First-principles data

crystal	symmetry	system	functional	interatomic distance d_B–N from the defect B, averaged over 4 adjacent N atoms [Å]
cubic BN	F$\bar{4}$3m, cubic	interstitial boron, T$_d$ configuration in charge state +3	RPBE at r2SCAN's lattice	1.525